DFT results

When a $\mathrm{Ba_{Sr}}$ center in Al$_4$Ga$_3$MgSr$_2$ (C222, No. 21) (1 in 6) is calculated with BEEF-vdW (remark: doubtful: it includes the strain energy of another functional's geometry), the ΔE$_{sub}$ is -0.1 eV. When a $\mathrm{Ni_{Rh}}$ center in face-centered cubic metallic rhodium (1 in 27) is calculated with PET-OMat-S (machine-learned potential), the ΔE$_{sub}$ is 0.2 eV. We ran GAM on a $\mathrm{C_{B}}$ center in Ga$_2$BAs$_2$Sb (Cm, No. 8) (1 in 5) and found that its ΔE$_{sub}$ is 2.5 eV. When a $\mathrm{Co_{Pt}}$ center in Pt$_3$Yb (Pm-3m, No. 221) (1 in 24) is calculated with MACE-MPA-0 (machine-learned potential), the ΔE$_{sub}$ is 0.9 eV.